Simulation summary

- Rh4Mn (I4/m): PET-OMat-S (machine-learned potential) (remark: not the ground state) formation energy -0.1 eV per atom
- RhLiSSe (R3m): HSE06 calculated VBM–CBM gap 1.8 eV
- VN (P-62m): PBEsol DOS near E_F (about ±0.2 eV) 0.319 states/eV per atom
- Zn3CdBe4S8 (P3m1): LDA (remark: doubtful: it includes the strain energy of another functional's geometry) formation energy -0.9 eV per atom